{"formula": "HfZrGe2O8", "sg": "C2", "case": "neutral F interstitial, 24-atom cell", "xc": "r2SCAN", "net spin moment of the cell [μB]": 1, "largest spin moment on one atom [μB]": 0.262}
{"formula": "Sr₂ZrRuO₆ (strontium zirconium ruthenium oxide)", "sg": "I4/m", "case": "F_O (4-fold site), with 8.33% fluorine", "xc": "HSE06", "net spin moment of the cell [μB]": 3, "largest spin moment on one atom [μB]": 1.534}
{"formula": "ordered CdS₀.₆Se₀.₄", "sg": "R3m", "case": "Sb_Se (site 1 of 2), with 16.7% antimony", "xc": "MS2", "remark": "doubtful: the moment doesn't fit the electron count, so bands are partly filled on this k-mesh", "net spin moment of the cell [μB]": 0.750, "largest spin moment on one atom [μB]": 0.167}
{"formula": "TaRuSb (tantalum ruthenium antimonide)", "sg": "F4̄3m", "case": "Co_Ru, site fraction 1/8", "xc": "PBEsol", "remark": "doubtful: the moment doesn't fit the electron count, so bands are partly filled on this k-mesh", "net spin moment of the cell [μB]": 0.552, "largest spin moment on one atom [μB]": 0.106}
{"formula": "thortveitite-type In₂Ge₂O₇", "case": "Pb_In, site fraction 1/6", "xc": "PBE+D3(BJ)", "net spin moment of the cell [μB]": 0.926, "largest spin moment on one atom [μB]": 0.293}
{"formula": "InGa₂Al₃N₆ (indium gallium aluminum nitride)", "sg": "P3m1", "case": "Cd_Ga (site 2 of 2), site fraction 1/6", "xc": "SCAN", "remark": "doubtful", "net spin moment of the cell [μB]": 0.250, "largest spin moment on one atom [μB]": 0.070}
{"formula": "ordered In₀.₄Al₀.₆As", "sg": "C2", "case": "neutral In_As (site 3 of 3), supercell of 40 atoms", "xc": "r2SCAN", "remark": "doubtful", "net spin moment of the cell [μB]": 2, "largest spin moment on one atom [μB]": 0.167}
{"formula": "ordered Ge₀.₂₅Si₀.₇₅O₂", "sg": "C2/m", "case": "N_O (site 1 of 3), with 12.5% nitrogen", "xc": "PBE+D3(BJ)", "net spin moment of the cell [μB]": 1, "largest spin moment on one atom [μB]": 0.289}
{"formula": "CdHfO3", "sg": "Cm", "case": "neutral Hf vacancy (7-fold site), 30-atom cell", "xc": "r2SCAN+D3(BJ)", "net spin moment of the cell [μB]": 2, "largest spin moment on one atom [μB]": 0.490}
{"formula": "ferroelectric LiTaO₃", "sg": "R3c", "case": "Ti_Ta, site fraction 1/8", "xc": "r2SCAN", "remark": "doubtful", "net spin moment of the cell [μB]": 1, "largest spin moment on one atom [μB]": 0.130}
{"formula": "ordered Sn₀.₇₅Si₀.₂₅O₂", "sg": "Cmmm", "case": "N_O (next to 1 Si and 2 Sn), site fraction 1/16", "xc": "PBE", "net spin moment of the cell [μB]": 0.999, "largest spin moment on one atom [μB]": 0.575}
{"formula": "SiC", "sg": "C2/m", "case": "N_C, site fraction 1/14", "xc": "LDA", "remark": "doubtful", "net spin moment of the cell [μB]": 0.224, "largest spin moment on one atom [μB]": 0.052}